First-principles data

As_Ga near the Al<sub>2</sub>O<sub>3</sub>/As-terminated In<sub>0.5</sub>Ga<sub>0.5</sub>As(001) interface (5.4 Å into In<sub>0.5</sub>Ga<sub>0.5</sub>As from interface 2, lower As-terminated (001) In<sub>0.5</sub>Ga<sub>0.5</sub>As against Al<sub>2</sub>O<sub>3</sub>, site bonded to 4 As) was studied in HSE06 (remark: one site in one model; one charge is only metastable; this method missed its lab check), where its trap energy E<sub>T</sub> − E<sub>V</sub> for the 0/-1 transition, with respect to the In<sub>0.5</sub>Ga<sub>0.5</sub>As valence band equals 1.11 eV, its (0/-1) charge transition level below the CBM of In<sub>0.5</sub>Ga<sub>0.5</sub>As equals -0.59 eV, its defect level (0/-1) above E<sub>V</sub> of a-Al<sub>2</sub>O<sub>3</sub> equals 4.69 eV and its trap depth below the conduction band of amorphous Al<sub>2</sub>O<sub>3</sub>, 0/-1 transition equals 0.74 eV.